DFT results

A surface Si atom (bonded to 3 Si, and to Si of the adsorbate; level with the adsorbate-free surface's top heavy atom) beside the adsorbed product of the step Si-H* + Si(OEt)4 → Si-Si(OEt)3* + EtOH on Si(100)-(2×1), with one H on each dimer atom (coverage 0.85 per nm²) was studied in PBEsol ΔSCF on r2SCAN+rVV10 geometries (remark: its lab check passed, but had no case like this; the product may have lower forms), where its Si 2p3/2 core ionization energy (relative to the vacuum level of the surface with no adsorbate, calibrated using one experimental peak) equals 104.00 eV and its ΔBE(Si 2p3/2) vs. the substrate peak equals 0.01 eV.